First-principles data

We ran r2SCAN+rVV10 on I4LaSr in C2/c and found that its DOS at the Fermi level is 0.003 per eV per atom.
When Se6TaV2 in C2/m is calculated with r2SCAN+rVV10, the DOS at the Fermi level is 0.21 per eV per atom.
When FeHfIrSc in F-43m is calculated with r2SCAN meta-GGA, the DOS at the Fermi level is 0.30 per eV per atom.
When SrCu2Sb2 in I4/mmm is calculated with r2SCAN meta-GGA, the DOS at the Fermi level is 0.35 per eV per atom.
We ran r2SCAN meta-GGA on Ag2Ga2Mg in I4/mmm and found that its DOS at the Fermi level is 0.34 per eV per atom.
We ran r2SCAN meta-GGA on AuGa4Rh in Imma and found that its DOS at the Fermi level is 0.35 per eV per atom.
When Ca3Ga3Ru in C2/m is calculated with r2SCAN meta-GGA, the DOS at the Fermi level is 0.57 per eV per atom.
When AsP4S3Y8 in R-3m is calculated with r2SCAN meta-GGA, the DOS at the Fermi level is 0.28 per eV per atom.
When AuLaSnSr in F-43m is calculated with r2SCAN meta-GGA, the DOS at the Fermi level is 0.042 per eV per atom.
We ran r2SCAN meta-GGA on Ni2TeY2 in P-6m2 and found that its DOS at the Fermi level is 0.94 per eV per atom.
We ran r2SCAN meta-GGA on Au4Cu3Mg in Pmma and found that its DOS at the Fermi level is 0.29 per eV per atom.
We ran r2SCAN meta-GGA on CoNiRh14 in Amm2 and found that its DOS at the Fermi level is 1.23 per eV per atom.
When C3Ga3Y2Zr4 in C2/c is calculated with r2SCAN meta-GGA, the DOS at the Fermi level is 0.32 per eV per atom.
We ran r2SCAN meta-GGA on GeV7 in I4/mmm and found that its DOS at the Fermi level is 0.89 per eV per atom.
We ran r2SCAN meta-GGA on Hf2InSb3 in P-4m2 and found that its DOS at the Fermi level is 0.36 per eV per atom.
We ran r2SCAN meta-GGA on CePdZn in P-62m and found that its DOS at the Fermi level is 1.00 per eV per atom.
We ran r2SCAN meta-GGA on AlCaIr in Pbcm and found that its DOS at the Fermi level is 0.38 per eV per atom.
We ran r2SCAN meta-GGA on CaGe2MgNi in I-4m2 and found that its DOS at the Fermi level is 0.38 per eV per atom.
We ran r2SCAN+rVV10 on RbSe4Ta2 in C2/m and found that its DOS at the Fermi level is 0.26 per eV per atom.
We ran r2SCAN meta-GGA on CdF6LiZn in P42nm and found that its DOS at the Fermi level is 0.26 per eV per atom.
We ran r2SCAN meta-GGA on Ag7Ga2Mg3 in I4/mmm and found that its DOS at the Fermi level is 0.25 per eV per atom.
When Ag2Al2Zn7 in C2/m is calculated with r2SCAN meta-GGA, the DOS at the Fermi level is 0.23 per eV per atom.
When Fe3Pt5 in Cmmm is calculated with r2SCAN meta-GGA, the DOS at the Fermi level is 0.42 per eV per atom.
When Ca3Pt7Si2 in R-3m is calculated with r2SCAN meta-GGA, the DOS at the Fermi level is 0.33 per eV per atom.